compound	space group	case	theory	result
Cs2PdI6	I4/mmm	+1% biaxial strain in the (001) plane	DFT (PBEsol)	volume per atom 39.9 Å^3/atom
ordered PbS₀.₈₇₅Se₀.₁₂₅	P2/m	-	CHGNet 0.3.0 (machine-learned potential)	volume per atom 27.6 Å^3/atom
HfSnS₄	P-3m1	ε_[11-20] = -1%, uniaxial	PBE+D3(BJ)	mean ε_trans 0.208 %
ordered CdSe₀.₅Te₀.₅	P-4m2	under biaxial strain of +3% in the (001) plane	DFT (PBEsol)	volume per atom 31.6 Å^3/atom